DFT results

cubic Y4ON3 (Pm-3m, No. 221) / r2SCAN+rVV10 / ΔEf -2.38 eV per atom
hexagonal TiNbMoB6 (P-6m2, No. 187) / r2SCAN / total magnetic moment per atom 0.00 μB per atom
Na2ThP2 (P-3m1) / r2SCAN / surface energy γ of the lowest-energy face in its most stable termination 0.24 J m⁻²
Si: silicon with 3 B and 1 Ga added, and 3 Si removed, in charge state −1, structure 84acb8 / our DFT code (PBEsol) / E − E_start 1.12 eV
tetragonal Zr3V2As3 (P4/nmm, No. 129) / r2SCAN+rVV10 / crystal density 7.17 g/cc / ΔE vs. competing phases 19 meV/atom / energy of cohesion 5.69 eV per atom / N(EF) 0.46 per eV per atom
cubic YThRu2 (100) surface (Pm-3m, No. 221) / r2SCAN+rVV10 / surface energy 1.65 J m⁻²
tetragonal BaIrAl (P4/nmm, No. 129) / the learned potential PET-MAD, at its own relaxed structure and not DFT's / MLIP-relaxed volume 25.05 Å3/atom / ML-potential formation energy E_form -0.622 eV per atom / MLIP-predicted energy above the convex hull of competing phases 75 meV/atom
GaSb, doped with 10^18.8 cm⁻³ Zn, grown at 400 °C with anion share 0.6 / our DFT code (r2SCAN) / decimal logarithm of the hole number density per cubic centimetre 18.80 / decimal logarithm of the solubility in atoms per cubic centimetre 20.58 / thermodynamic supersaturation -0.705 eV
orthorhombic SrCd2Br6 (Pbcn, No. 60) / r2SCAN, averaged at 300 K / ⟨mh*⟩ 3.46 m_e
diamond (111) terminated with 2/3 H and 1/3 CN under −2.5% strain / our DFT code (LDA) / surface grafting energy 0.117 eV per site / ionization potential 7.67 eV / EA 3.53 eV
rock-salt TlBr (Fm-3m, No. 225) / r2SCAN / shear modulus μ 6 GPa / Young's modulus E 18 GPa; vs experimental value: TlBr (Pm-3m): shear modulus = 8.7 GPa, Young's modulus = 23 GPa
half-Heusler HfCoSb / r2SCAN+rVV10 / total magnetic moment per atom 0.00 μB per atom
orthorhombic BaCaSi2 (001) surface (Pmmn, No. 59) / PBE / surface energy 0.21 J m⁻²
tetragonal LaCoGe (001) surface (P4/nmm, No. 129) / PET-MAD / transition-state energy ETS for dissociative adsorption of NH3 (ML force field for both relaxation and energies) 0.41 eV / adsorption energy of intact NH3 from a machine-learned potential, with geometries optimized by the same potential -0.54 eV / dissociative adsorption energy of NH3 with fragments on neighboring sites, relaxed and evaluated with a machine-learned potential -0.48 eV
trigonal CeZrOs4 (P-3m1, No. 164) / PBE / V/N 17.7 Å3/atom
copper-doped SnSe with a dopant concentration of 10^19 cm⁻³, grown at 500 °C and anion share 1 / VASP (PBEsol) / decimal logarithm of the hole number density per cubic centimetre 20.11 / acceptor energy level 0.000865 eV / decimal logarithm of the solubility in atoms per cubic centimetre 19.43 / thermodynamic supersaturation -0.0688 eV
kyanite-type Al2GeO5 (P-1, No. 2) / r2SCAN / crystal density 4.43 g/cc / ΔE vs. competing phases -12 meV/atom / energy of cohesion 5.92 eV per atom
monoclinic Co3NiB4 (Pm, No. 6) / r2SCAN / crystal density 7.56 g/cc / ΔE vs. competing phases 1 meV/atom / energy of cohesion 5.73 eV per atom / N(EF) 0.37 per eV per atom
HfO2: monoclinic HfO2 with 2 N and 1 Si added, and 1 Hf and 1 O removed, structure 5d3e6c / our DFT code (PBEsol) / E − E_start -1.06 eV
PbTiF6 (R-3m) / r2SCAN / V/N 13.2 Å3/atom
SiO2: α-quartz with 2 H added, in charge state +2, structure ed58e4 / our DFT code (PBEsol) / E − E_start -0.74 eV
Ni6SnGe3Si2 (Pmn21) / r2SCAN / total magnetic moment per atom 0.00 μB per atom
half-Heusler LuPdBi (F-43m) / r2SCAN+rVV10 / crystal density 11.47 g/cc / ΔE vs. competing phases -137 meV/atom / energy of cohesion 4.82 eV per atom / N(EF) 0.01 per eV per atom
Sr5La7Cu12O36 (C2), neutral O vacancy, O-rich / r2SCAN / defect formation enthalpy ΔHf 0.24 eV
monoclinic La2TbAl6 (C2/m, No. 12) / r2SCAN / ΔEf -0.51 eV per atom
monoclinic Ba2GdAlO5 (P2_1/m, No. 11) / r2SCAN / calculated band gap 4.08 eV
cubic Ba2Ir (Fm-3m, No. 225) / PBE / calculated band gap 0.00 eV
hexagonal LiIr3 (P-6m2, No. 187) / PBE / ΔEf -0.02 eV per atom
KCu4Sn2 (R-3m), (0001) surface / r2SCAN / E_vac − EF 1.33 eV
AlAs (1 µm, 1e15 cm⁻³ doping) / VASP (mBJ) (remark: an upper limit) / log₁₀ tunnelling current density at breakdown -20 A/cm²
ZrO2: monoclinic ZrO2 with 2 Al and 1 Cl added, and 2 Zr removed, in charge state −1, structure 8a3fea / our DFT code (PBEsol) / E − E_start -0.64 eV
orthorhombic Na16W5Mo3O32 (P222, No. 16) / r2SCAN / total magnetic moment per atom 0.00 μB per atom